First-principles data

Crystal	Space group	Case	Method	Remark	Result
OH on S's site in free-standing monolayer PdS2 (pentagonal)	-	-	dielectric-dependent range-separated hybrid r²SCAN	-	charge state with the lowest formation energy at midgap EF 0.00 e; highest stable charge state 1 e; q_min (stable charge states) -1 e
W_Mo in freestanding 1L MoS₂ (2H phase, biaxial strain ε = +2%)	-	-	r²SCAN+rVV10	-	charge state with the lowest formation energy at midgap EF 0.00 e
single Ga atom adsorbed on a suspended 2H-WS₂ monolayer	-	-	dielectric-dependent range-separated hybrid r²SCAN	-	charge state with the lowest formation energy at midgap EF 1 e; highest stable charge state 1 e; q_min (stable charge states) 0.00 e
single Zn atom adsorbed on a suspended 2H-WSe₂ monolayer	-	-	HSE06	-	charge state with the lowest formation energy at midgap EF 0.00 e; lone stable charge state 0.00 e
Al_P point defect in unsupported 1L black phosphorus	-	-	dielectric-dependent range-separated hybrid r²SCAN	-	charge state with the lowest formation energy at midgap EF 0.00 e; highest stable charge state 0.00 e; q_min (stable charge states) -1 e
Si substitutional at the S site of freestanding single-layer 1T-ZrS₂	-	-	r²SCAN+rVV10	a further charge may be stable	charge state with the lowest formation energy at midgap EF 2 e
Ga on Mo's site in free-standing monolayer 2H-MoSe2	-	-	dielectric-dependent range-separated hybrid r²SCAN	-	charge state with the lowest formation energy at midgap EF 0.00 e; highest stable charge state 1 e; q_min (stable charge states) -2 e
Si	-	point defect Nb_Si, Δμi = 0 for all elements, relative to the elemental phases	rev-vdW-DF2 with HSE06 band edges	not checked against measurements	ground-state defect charge for EF − EV = Eg/2 1 e
(CH)_Se in free-standing monolayer GaSe	-	-	HSE06	-	charge state with the lowest formation energy at midgap EF -1 e; highest stable charge state 1 e; q_min (stable charge states) -1 e
substitutional Te on the S site of freestanding single-layer Janus WSSe (2H phase)	-	-	dielectric-dependent range-separated hybrid r²SCAN	-	charge state with the lowest formation energy at midgap EF 0.00 e; lone stable charge state 0.00 e
luzonite Ga₀.₇₅Al₀.₂₅As	P4̄3m	point defect K_Al, atomically ordered alloy, each species in equilibrium with its pure elemental phase	HSE06	not checked against measurements	ground-state defect charge for EF − EV = Eg/2 -2 e; formation energy in the +1 charge state with the Fermi level at the valence band maximum 3.88 eV; formation energy in the -1 charge state with the Fermi level at the valence band maximum 4.77 eV; formation energy in the -2 charge state with the Fermi level at the valence band maximum 5.60 eV
Nb substitutional at the Pt site of freestanding single-layer 1T-PtS₂	-	-	HSE06	a charge is only barely stable	charge state with the lowest formation energy at midgap EF 0.00 e; highest stable charge state 1 e; q_min (stable charge states) -1 e
Nb substitutional at the In site of freestanding single-layer InSe	-	-	HSE06	-	charge state with the lowest formation energy at midgap EF 0.00 e; highest stable charge state 1 e; q_min (stable charge states) 0.00 e